Simulation summary

crystal & system & functional & remark & standard Gibbs free energy change at 25 °C [kJ/mol] \\
\hline
aqueous conversion of [ZnI2(H2O)2] (tetrahedral, singlet) to [ZnI2(H2O)4] (octahedral, singlet) & balanced with H2O(l) & ωB97M-V/SMD//B3LYP-D4 with no outer waters & not checked against measurements & 31.4 \\
the aqueous conversion of [Cd(C6H5O7)(OH)(H2O)]²⁻ (roughly trigonal bipyramidal, singlet, ligand bound by 1 alcohol OH and 2 carboxyl O, protonated at coordinated alcohol O) to [Cd(C6H5O7)(OH)(H2O)2]²⁻ (trigonal bipyramidal, singlet, ligand bound by 1 alcohol OH and 1 carboxyl O, protonated at coordinated alcohol O) & balanced by liquid water; ligand, in any protonation state: citrate & LC-ωPBE-D3(BJ)/SMD//B3LYP-D4 with no outer waters & not checked against measurements & 21.4 \\